Calculated properties

r2SCAN molecular dynamics predicts that the recoil ejection of Br from the surface of initially bare monoclinic HfO2(-111), then modified (O replaced by 2 Br: 3.1 per nm²) (Br knocked outward at 0° to the surface normal, no atom higher, 1 Br-Hf bond to the substrate, 1.31 nm² supercell at 0 K) (remark: not checked against measurements) has an estimated outward kinetic energy of the ejected Br atom after a recoil of 7.199 eV of 2.36 eV.

r2SCAN molecular dynamics predicts that the recoil ejection of Br from the surface of H/Si(111) (initially one H atop each surface Si) with 7.8 × 10¹⁴ cm⁻² of the H replaced by Br (Br knocked outward at 0° to the surface normal, no atom higher, 1 Br-Si bond to the substrate, 1.15 nm² supercell at 0 K) (remark: not checked against measurements) has an estimated outward kinetic energy of the ejected Br atom after a recoil of 4.803 eV of 0.23 eV and an estimated outward kinetic energy of the ejected Br atom after a recoil of 5.105 eV of 0.58 eV.